First-principles data

Formula & Case & Functional & Remark & (+6/+5) charge transition level above the a-InGa3Zn2O8 VBM [eV] & (+5/+4) charge transition level above the a-InGa3Zn2O8 VBM [eV] & (+4/+3) charge transition level above the a-InGa3Zn2O8 VBM [eV] & (+3/+2) charge transition level above the a-InGa3Zn2O8 VBM [eV] & (+2/+1) charge transition level above the a-InGa3Zn2O8 VBM [eV] \\
\hline
substitutional N on an O site with added H near the amorphous Al2O3/amorphous InGa3Zn2O8 interface & within non-crystalline InGa3Zn2O8, 2.5 Å from interface no. 1 & r²SCAN & one site in one model; a metastable level in HSE06; the glass itself may hold the carrier; the passivant doesn't stay bonded at the defect; includes a wider rearrangement of the stack; an unsure charge correction; the same calculation in HSE06 missed its lab check & 1.02 & 1.18 & 1.62 & 1.62 & 1.40 \\